First-principles data

Q: What does DFT-r2SCAN give for H(i) migration in zinc-blende ZnSe (q = -1) (remark: this method missed its lab check)?
A: The three-dimensional diffusion barrier is 1.11 eV.

Task: estimate the r2SCAN on a learned potential's paths result for Sc migration by the vacancy mechanism in Sc2RuAu (P4/mmm) (path: the easiest).
Answer: diffusion energy barrier 0.99 eV

Q: What does DFT-HSE06 give for V(As)-mediated N(As) diffusion in zinc-blende gallium(III) arsenide (q = -1) (remark: The lowest form's or the saddle's largest moves, in the smaller cell and then in HSE06, add up to over 0.8 Å, so HSE06's value is less sure)?
A: The three-dimensional migration energy is 2.14 eV and the highest transition-state energy among solute hops is 2.13 eV.

Q: What does RPA+ on r2SCAN's orbitals give for As(i) migration in bixbyite indium(III) oxide (q = +3) (remark: this method missed its lab check)?
A: The three-dimensional diffusion barrier is 1.63 eV.

Task: estimate the HSE06 on a learned potential's paths result for Ga vacancy (V(Ga)) diffusion in Ga7BN8 (No. 8) (ion charge: 3, path: the easiest).
Answer: diffusion energy barrier 1.80 eV

Task: estimate the RPA+ on r2SCAN's orbitals result for P migration by the interstitial mechanism in CdTe (zinc-blende, charge +1) (remark: At the highest saddle the closed shell isn't the lowest electronic state; r2SCAN's gap at that k-point is only 0.16 eV in one structure, and the RPA is unsure at small gaps; this method missed its lab check).
Answer: three-dimensional diffusion barrier 0.67 eV

Task: estimate the DFT-r2SCAN result for Li(i) migration in anatase titania (q = +1) (remark: this method missed its lab check).
Answer: three-dimensional diffusion barrier 0.56 eV

Task: estimate the DFT-r2SCAN result for Ta(i) migration in zircon-type ZrSiO4 (q = +2, unpaired electrons: 1).
Answer: energy barrier for migration along [0 0 1] 0.30 eV and activation barrier for 3D migration (upper bound) 2.87 eV

Q: What does DFT-HSE06 give for C(i) migration in diamond-cubic silicon (q = 0)?
A: The three-dimensional diffusion barrier is 0.75 eV.

Task: estimate the DFT-r2SCAN result for Ru(i) migration in corundum aluminum oxide (q = +1, unpaired electrons: 1) (remark: this method missed its lab check).
Answer: migration barrier in the (0 0 1) plane 2.81 eV

Task: estimate the DFT-HSE06 result for interstitial vanadium diffusion in ordered zinc-blende Si0.5Ge0.5 (q = +2, unpaired electrons: 3).
Answer: three-dimensional migration energy 1.45 eV

Task: estimate the r2SCAN on a learned potential's paths result for Au(i) migration in yuanjiangite (AuSn) (path: the easiest).
Answer: diffusion energy barrier 0.40 eV

Task: estimate the DFT-r2SCAN result for Ga(i) migration in zinc-blende boron nitride (q = +1).
Answer: three-dimensional migration energy 5.37 eV

Task: estimate the DFT-HSE06 result for W(i) migration in zinc-blende gallium(III) phosphide (q = 0) (remark: If the spin changes on the way, to 2 unpaired electrons, the barrier in r2SCAN in the smaller cell could be as low as 2.00 eV; If the spin changes on the way, to 4 unpaired electrons, the barrier in r2SCAN could be as low as 1.76 eV; If the spin changes on the way, to 4 unpaired electrons, the barrier in HSE06 could be as low as 1.84 eV).
Answer: three-dimensional diffusion barrier 2.35 eV

Task: estimate the RPA+ on HSE06's orbitals result for Mo(i) migration in diamond-cubic germanium (q = +1, unpaired electrons: 1) (remark: The search reached its limit of time before it had tried every likely hop, so a lower path is likelier than usual; The program warned of excitonic_instability at the lowest form or on the highest hop, so an electronic state may not be the lowest; If the spin changes on the way, to 3 unpaired electrons, the barrier in r2SCAN could be as low as 0.68 eV; If the spin changes on the way, to 5 unpaired electrons, the barrier in r2SCAN in the smaller cell could be as low as 0.83 eV; The program warned of gap_may_close).
Answer: three-dimensional diffusion barrier 1.23 eV

Q: What does DFT-r2SCAN give for Cl(i) migration in wurtzite aluminum nitride (q = -1) (remark: r2SCAN's barrier changed by +0.32 eV from the smaller supercell to the larger, so it may not be converged in the cell's size; this method missed its lab check)?
A: The migration barrier in the (0 0 1) plane is 1.12 eV.

Task: estimate the DFT-r2SCAN result for Ni migration by the interstitial mechanism in GaN (wurtzite, charge 0) (remark: this method missed its lab check).
Answer: migration barrier in the (0 0 1) plane 0.91 eV

Q: What does DFT-r2SCAN give for Mg(i) migration in ordered crystalline IGZO (q = +2) (remark: this method missed its lab check)?
A: The migration energy barrier in the [0 1 0] direction is 1.02 eV.

Task: estimate the r2SCAN on a learned potential's paths result for O vacancy (V(O)) diffusion in ZrO2 (zirconium dioxide) (No. 137) (ion charge: -2, path: the easiest).
Answer: diffusion energy barrier 0.39 eV

Task: estimate the DFT-r2SCAN result for O vacancy (V(O)) diffusion in hexagonal lanthana (q = +2) (remark: not checked against measurements).
Answer: migration barrier for the second-shortest hop (3.14 Å) 0.50 eV

Task: estimate the r2SCAN on a learned potential's paths result for Be vacancy (V(Be)) diffusion in zinc-blende beryllium selenide (ion charge: 2, path: the easiest).
Answer: diffusion energy barrier 1.67 eV

Q: What does DFT-HSE06 give for Mn(i) migration in bulk 2H-tungsten disulphide (q = 0, unpaired electrons: 3) (remark: In r2SCAN, at the highest saddle, 1.0 electrons are in levels that lie above the host's conduction edge or under 0.15 eV below it, so they may be the host's, and the defect may not hold this charge there)?
A: The migration barrier in the (0 0 1) plane is 0.36 eV.

Task: estimate the DFT-r2SCAN result for V(Zn)-mediated Al(Zn) diffusion in zinc-blende ZnS (q = -1).
Answer: three-dimensional migration energy 1.51 eV and highest transition-state energy among solute hops 1.51 eV

Task: estimate the CCSD(T) embedded in RPA+ result for Ta(i) migration in zinc-blende boron arsenide (q = +1) (remark: HSE06's own value at that k-point differs by 0.32 eV from that with the cell's usual sampling, so the defect's levels disperse or its state differs; The region's orbitals weren't clearly set apart from the rest in both structures, so the two regions may not be alike; The program warned of embedding_orbital_count_uncertain; this method missed its lab check).
Answer: three-dimensional diffusion barrier 2.94 eV

Q: What does DFT-r2SCAN give for V(S)-mediated N(S) diffusion in bulk 2H-molybdenum disulphide (q = +1) (remark: In r2SCAN, at the highest saddle, a mostly empty level lies below the host's valence edge, so the defect may not quite hold this charge there; this method missed its lab check)?
A: The migration barrier in the (0 0 1) plane is 3.34 eV.

Q: What does DFT-HSE06 give for N migration by the vacancy mechanism in SiC (F-43m) (3C, on C's site, paired with a vacancy of C, charge +2, unpaired electrons: 1)?
A: The three-dimensional migration energy is 4.47 eV and the highest transition-state energy among solute hops is 4.33 eV.

Q: What does RPA+ on r2SCAN's orbitals give for Sb migration by the interstitial mechanism in AlAs (zinc-blende, charge +1) (remark: r2SCAN's gap at that k-point is only 0.28 eV in one structure, and the RPA is unsure at small gaps)?
A: The three-dimensional diffusion barrier is 1.02 eV.

Task: estimate the DFT-r2SCAN result for C(i) migration in bixbyite scandia (q = +4).
Answer: three-dimensional migration energy 1.92 eV

Task: estimate the DFT-r2SCAN result for Ti migration by the vacancy mechanism in SnO2 (rutile, on Sn's site, paired with a vacancy of Sn, charge -4) (remark: this method missed its lab check).
Answer: migration energy barrier in the [0 0 1] direction 3.20 eV

Q: What does DFT-r2SCAN give for Mn(i) migration in bulk 2H-tungsten diselenide (q = +2, unpaired electrons: 5)?
A: The migration barrier in the (0 0 1) plane is 0.80 eV and the activation barrier for 3D migration (upper bound) is 3.59 eV.

Q: What does r2SCAN on a learned potential's paths give for Cu vacancy (V(Cu)) diffusion in Cu7Ag (No. 225) (path: the easiest)?
A: The diffusion energy barrier is 0.71 eV.

Q: What does DFT-HSE06 give for Ag migration by the interstitial mechanism in HfO2 (polar orthorhombic, charge +1) (remark: this method missed its lab check)?
A: The migration energy barrier in the [0 0 1] direction is 1.27 eV.